DFT results

Task: estimate the HSE06 hybrid DFT result for tetragonal BSi₂P (I-42d) (P = 4 GPa).
Answer: calculated smallest valence-to-conduction band gap at the same k-point 0.968 eV

Task: estimate the PBEsol0 result for trigonal ordered Sc₀.₅In₀.₅N (P-3m1).
Answer: calculated smallest valence-to-conduction band gap at the same k-point 2.873 eV

Task: estimate the CAM-B3LYP result for orthorhombic Be₄CdS₂Se₃ (Imm2) (uniaxial strain ∥ [010]: +3%, transverse dimensions constant).
Answer: calculated smallest valence-to-conduction band gap at the same k-point 5.997 eV

Task: estimate the HSE06 hybrid DFT result for InGaSe2 (Pmn21) (on the lattice of InGaS2).
Answer: calculated smallest valence-to-conduction band gap at the same k-point 2.010 eV